Simulation summary

Q: What does DD-PBE0 on HSE06 geometries give for the complex formed by a missing silicon atom and phosphorus incorporated on the silicon sublattice (v<sub>Si</sub>–P<sub>Si</sub>) in zinc-blende SiC (3C polytype, charge 0, spin 3/2, about Cs symmetry, nucleus: Si with 4 C at 1.83 to 1.92 Å, 4.91 Å from the atom with the most spin, mean of 2 alike)?
A: The integrated spin magnetization in the atom's Voronoi volume is 0.009 electrons.

Q: What does r²SCAN on HSE06 geometries give for Ti on Hf's site next to interstitial O in monoclinic HfO2 in P21/c (charge -1, spin 1/2, about C1 symmetry, nucleus: Hf with 8 O at 2.06 to 2.31 Å, 2.18 Å from the atom with the most spin) (remark: this charge is never the stable one)?
A: The integrated spin magnetization in the atom's Voronoi volume is -0.011 electrons.

Task: estimate the PBEsol on HSE06 geometries result for the complex formed by a missing oxygen atom and aluminum incorporated on the lanthanum sublattice (v<sub>O</sub>–Al<sub>La</sub>) in hexagonal La<sub>2</sub>O<sub>3</sub> in P-3m1 (charge +1, spin 1/2, on the O site with 6 La at a mean 2.73 Å, about Cs symmetry, nucleus: La with 6 O at 2.34 to 2.77 Å, 3.89 Å from the atom with the most spin, mean of 2 alike).
Answer: integrated spin magnetization in the atom's Voronoi volume 0.148 electrons

Task: estimate the DD-PBE0 on HSE06 geometries result for the complex formed by titanium incorporated on the zirconium sublattice and hafnium incorporated on the zirconium sublattice (Ti<sub>Zr</sub>–Hf<sub>Zr</sub>) in monoclinic ZrO<sub>2</sub> in P2<sub>1</sub>/c (charge -1, spin 1/2, about C1 symmetry, nucleus: Hf with 7 O at 2.07 to 2.26 Å, part of the defect, 3.43 Å from the atom with the most spin).
Answer: integrated spin magnetization in the atom's Voronoi volume 0.000 electrons